First-principles data

formula & symmetry & system & method & result \\
\hline
Na6O2BrI & P4/mmm & -0.5% biaxial strain in the (100) plane & GGA-PBE & c 9.303 Å; theoretical density 3.083 g/cm^3; mean distance to the closest neighbouring atom 2.512 Å; shortest center-to-vertex distance in the I coordination polyhedron 3.302 Å; longest I–X distance (X = first-shell neighbor) 3.349 Å; strain along the (100) plane normal 0.299 % \\
CoCu & P-6m2 & biaxially strained by +2.25% in the (10-10) plane & GGA-PBEsol & c 4.277 Å; theoretical density 9.025 g/cm^3; mean distance to the closest neighbouring atom 2.443 Å; shortest center-to-vertex distance in the Co coordination polyhedron 2.443 Å; longest Co–X distance (X = first-shell neighbor) 2.582 Å; strain along the (10-10) plane normal -1.765 % \\
NiPb3P4 & I-42m & biaxially strained by +1% in the (100) plane & GGA-PBE & c 12.03 Å; theoretical density 6.337 g/cm^3; mean distance to the closest neighbouring atom 2.393 Å; shortest center-to-vertex distance in the Pb coordination polyhedron 2.720 Å; longest Pb–X distance (X = first-shell neighbor) 2.748 Å; strain along the (100) plane normal -1.199 % \\
Re2Cr & P-3m1 & +2.4% biaxial strain in the (10-10) plane & GGA-PBE & c 6.719 Å; theoretical density 16.25 g/cm^3; mean distance to the closest neighbouring atom 2.684 Å; shortest center-to-vertex distance in the Cr coordination polyhedron 2.684 Å; longest Cr–X distance (X = first-shell neighbor) 2.793 Å; strain along the (10-10) plane normal -2.168 % \\
ordered Ag3CrO4Br0.5Cl0.5 & P4mm & -2% [100] uniaxial strain & DFT-LDA & c 5.252 Å; theoretical density 6.197 g/cm^3; mean distance to the closest neighbouring atom 1.982 Å; shortest center-to-vertex distance in the Br coordination polyhedron 2.523 Å; longest Br–X distance (X = first-shell neighbor) 2.729 Å; average transverse strain 0.903 % \\
PbGeSi14 & P-42m & -2% biaxial strain in the (100) plane & GGA-PBEsol & c 10.84 Å; theoretical density 3.387 g/cm^3; mean distance to the closest neighbouring atom 2.359 Å; shortest center-to-vertex distance in the Ge coordination polyhedron 2.366 Å; longest Ge–X distance (X = first-shell neighbor) 2.366 Å; strain along the (100) plane normal 1.684 % \\
ordered Mg0.5Zn0.5Se & P-4m2 & biaxially strained by -0.5% in the (100) plane & GGA-PBE & c 5.858 Å; theoretical density 4.098 g/cm^3; mean distance to the closest neighbouring atom 2.515 Å; shortest center-to-vertex distance in the Se coordination polyhedron 2.494 Å; longest Se–X distance (X = first-shell neighbor) 2.577 Å; strain along the (100) plane normal 0.417 % \\
RbAgCuBr4 & P42/mmc & +2% biaxial strain in the (100) plane & GGA-PBEsol & c 9.638 Å; theoretical density 3.888 g/cm^3; mean distance to the closest neighbouring atom 2.607 Å; shortest center-to-vertex distance in the Br coordination polyhedron 2.424 Å; longest Br–X distance (X = first-shell neighbor) 2.632 Å; strain along the (100) plane normal -1.367 % \\